Q: What does GGA-PBEsol give for monoclinic Ta1 W2 Zr1 (P2/m)?
A: The mean distance from the Zr site to its 8 nearest neighbours is 2.826 Å.

Task: estimate the r2SCAN+D3(BJ) result for monoclinic Se1 Te3 Zr2 (Pm).
Answer: mean distance from the Zr site to its 8 nearest neighbours 3.106 Å

Q: What does PBE+D3(BJ) give for monoclinic zirconium trisulfide (P21/m)?
A: The mean distance from the Zr site to its 8 nearest neighbours is 2.625 Å.